Simulation summary

compound & case & method & remark & quadrupole coupling C_Q of ¹⁷O [MHz] \\
\hline
amorphous In-Ga-Zn oxide (In:Ga:Zn = 5:1:3) & O atom (bonded to 4 In at 2.16 to 2.30 Å), defect-free, quenched sample 2 & LAK on r2SCAN geometries & such values missed their lab check; a learned potential made the glass; the sign means little, as η is near 1 & -1.54 \\